At the DD-r2SCAN level, a Hf dopant on a La site in A-lanthanum oxide (most favourable atomic arrangement for each defect charge) (remark: not checked against measurements) shows a (−/+) charge transition level above the VBM of 5.41 eV, a pressure coefficient of the energy separation from the VBM up to the (+1/-1) level of 0 meV/GPa and a d[E_C − ε(+1/-1)]/dP of 3 meV/GPa.
According to DD-r2SCAN, interstitial B in zinc-blende SiGe (F-43m) (an ordered alloy, net spin 0 μB at charge +1 and 1 μB at charge 0, in a metastable form at charge 0) (remark: one charge is never the lowest (negative U)) has a (0/+) charge transition level above the VBM of 0.73 eV and a (0/+) charge transition level below the CBM of 0.36 eV.
According to r2SCAN, an extra Mo atom in hydrogenated amorphous silicon nitride (SiN:H) with 20% H (mean over cells' lowest sites) (remark: not checked against measurements; the glass is a bond-switching model) has a (0/+) charge transition level above the VBM of 2.11 eV.
According to DD-RSH-CAM, a C dopant on an As site in alpha-arsenic triselenide (4e site, 3-fold Se coordination, ⟨d⟩ = 2.42 Å) (remark: this method missed its lab check) has a (0/+) charge transition level above the VBM of 0.64 eV, a (0/+) charge transition level below the CBM of 1.55 eV, a (−/0) charge transition level above the VBM of 1.59 eV and a (−/0) charge transition level below the CBM of 0.60 eV.
According to DD-RSH-CAM, a Sn dopant on a Se site in 2H-tungsten diselenide (remark: a charge may not be stable) has a (0/+) charge transition level above the VBM of 0.09 eV and a (0/+) charge transition level below the CBM of 1.42 eV.
According to HSE06, C at an interstitial site in 1T-hafnium disulfide (P3̄m1, No. 164) (remark: a lower state may be missing; this method missed its lab check) has a (3+/4+) charge transition level above the VBM of 0.43 eV, a (3+/4+) charge transition level below the CBM of 1.40 eV, a (0/3+) charge transition level above the VBM of 0.64 eV and a (0/3+) charge transition level below the CBM of 1.20 eV.
According to HSE06, N on O's site in amorphous InGaZnO4 of low density (4.75 g/cm³) (at an O site originally bonded to Ga at 1.83 Å, Ga at 1.85 Å, Zn at 1.90 Å) (remark: a learned potential made the glass; not checked against measurements, and a related check on crystals missed; one site in one model; includes a lasting rearrangement of the glass) has a (−/+) charge transition level above the VBM of 1.72 eV.
According to rev-vdW-DF2, Au adatom on a freestanding 2H-WTe₂ monolayer (remark: such values missed their lab check) has a (0/+) charge transition level above the VBM of -0.05 eV, a (0/+) charge transition level below the CBM of 1.15 eV, a (+1/0) charge transition level relative to the vacuum level of -4.95 eV, a (−/0) charge transition level above the VBM of 0.83 eV, a (−/0) charge transition level below the CBM of 0.26 eV and a (0/-1) charge transition level relative to the vacuum level of -4.06 eV.
According to dielectric-dependent range-separated hybrid r2SCAN, fluorine adatom on free-standing single-layer 1T-ZrSe₂ (remark: a shallow level, mostly set by the cell's size; depends on the cell's size; such values missed their lab check) has a (−/0) charge transition level above the VBM of 0.50 eV, a (−/0) charge transition level below the CBM of 1.32 eV and a (0/-1) charge transition level relative to the vacuum level of -6.00 eV.
At the r2SCAN level, the complex formed by a C monovacancy and a Ti dopant on a Si site in 4H-silicon carbide (on a hexagonal C lattice site and a quasi-cubic Si lattice site, total spin moment 0 μB in the +2 charge state and 1 μB in the +1 charge state) (remark: this method missed its lab check) shows a (+/2+) charge transition level above the VBM of 0.49 eV and a (+/2+) charge transition level below the CBM of 2.11 eV.
At the HSE06 level, a Tc dopant on a Ga site in GaP (gallium phosphide) (overall spin moment 1 μB when the defect charge is +1, 0 μB when it is 0) shows a (0/+) charge transition level above the VBM of 0.24 eV and a (0/+) charge transition level below the CBM of 2.02 eV.
At the r2SCAN+rVV10 + spin-orbit coupling level, interstitial S inside the layer in free-standing monolayer WS2 (2H) under 4% biaxial tension (remark: the same atoms are lower as another defect; an unsure charge correction; such values missed their lab check) shows a (2−/0) charge transition level above the VBM of 1.58 eV, a (2−/0) charge transition level below the CBM of -0.59 eV and a (0/-2) charge transition level relative to the vacuum level of -4.10 eV.
At the HSE06 level, interstitial Cu in YAG (Y3Al5O12) (Ia-3d) (remark: a lower state may be missing; less sure for a partly filled d or f shell; a charge may not be stable; the carriers may be the host's own; the host's gap may be too narrow; this method missed its lab check) shows a (2+/3+) charge transition level above the VBM of 0.20 eV and a (2+/3+) charge transition level below the CBM of 6.09 eV.
According to HSE06, Sb substitutional at the Se site of freestanding single-layer 2H-MoSe₂ (remark: such values missed their lab check) has a (0/+) charge transition level above the VBM of -0.07 eV, a (0/+) charge transition level below the CBM of 2.05 eV, a (+1/0) charge transition level relative to the vacuum level of -5.79 eV, a (−/0) charge transition level above the VBM of 0.72 eV, a (−/0) charge transition level below the CBM of 1.26 eV and a (0/-1) charge transition level relative to the vacuum level of -5.01 eV.
At the HSE06 level, N on O's site in rutile GeO2 (P42/mnm) (remark: the host's gap may be too narrow; not checked against measurements) shows a (−/0) charge transition level above the VBM of 2.22 eV and a (−/0) charge transition level below the CBM of 1.59 eV.
At the HSE06 level, Mg at an interstitial site in hexagonal boron nitride (remark: a lower state may be missing; the carriers may be the host's own; the host's gap may be too narrow; this method missed its lab check) shows a (+/2+) charge transition level above the VBM of 3.88 eV, a (+/2+) charge transition level below the CBM of 1.64 eV, a (0/+) charge transition level above the VBM of 4.41 eV and a (0/+) charge transition level below the CBM of 1.11 eV.
At the HSE06 level, a B dopant on a Te site in rhombohedral antimony telluride (Wyckoff 6c, CN = 3 (Sb), d_avg = 3.00 Å) (remark: an unsure finite-size correction; spin-orbit coupling matters here, and is left out; may be too deep; a charge may not be stable; this method missed its lab check) shows a (2−/−) charge transition level above the VBM of 0.21 eV, a (2−/−) charge transition level below the CBM of 0.23 eV, a (3−/2−) charge transition level above the VBM of 0.32 eV and a (3−/2−) charge transition level below the CBM of 0.11 eV.
At the r2SCAN with HSE06 band edges level, a Mg dopant on a Ta site in Ta₃N₅ (tantalum(V) nitride) (Cmcm, No. 63) (8f site, 6-fold N coordination, ⟨d⟩ = 2.09 Å) shows a (0/+) charge transition level above the VBM of 0.92 eV and a (0/+) charge transition level below the CBM of 1.35 eV.
According to DD-RSH-CAM, a Co dopant on a Be site in wurtzite beryllium oxide (P6₃mc, No. 186) (remark: less sure for a partly filled d or f shell; the carriers may be the host's own; a charge may not be stable; the host's gap may be too wide; this method missed its lab check) has a (+/2+) charge transition level above the VBM of 0.76 eV and a (+/2+) charge transition level below the CBM of 10.92 eV.
At the r2SCAN level, Cu on Ga's site in wurtzite GaN (P63mc) (net spin 2 μB at charge 0 and 1 μB at charge -1) (remark: this method missed its lab check) shows a (−/0) charge transition level above the VBM of 0.93 eV and a (−/0) charge transition level below the CBM of 1.43 eV.
At the DD-r2SCAN level, an Ir dopant on an Al site in corundum (alumina) (overall spin moment 3 μB when the defect charge is +3, 2 μB when it is +2) shows a (2+/3+) charge transition level above the VBM of 0.97 eV and a (2+/3+) charge transition level below the CBM of 9.17 eV.
At the r2SCAN+rVV10 + spin-orbit coupling level, S_Sn in free-standing puckered monolayer SnS (remark: one charge is never the lowest in HSE06 (negative U); such values missed their lab check) shows a (+/2+) charge transition level above the VBM of -0.08 eV, a (+/2+) charge transition level below the CBM of 1.87 eV and a (+2/+1) charge transition level relative to the vacuum level of -5.04 eV.
According to r2SCAN, the complex formed by an O monovacancy and a F dopant on an O site in ferroelectric orthorhombic hafnium oxide (most favourable atomic arrangement for each defect charge) (remark: not checked against measurements) has a (0/+) charge transition level above the VBM of 4.22 eV, a pressure coefficient of the energy separation from the VBM up to the (+1/0) level of 5 meV/GPa and a d[E_C − ε(+1/0)]/dP of 6 meV/GPa.
At the DD-RSH-CAM level, a P dopant on an O site in cubic yttrium oxide (Ia3̄, No. 206) (remark: the host's gap may be too wide; this method missed its lab check) shows a (−/+) charge transition level above the VBM of 4.53 eV and a (−/+) charge transition level below the CBM of 2.55 eV.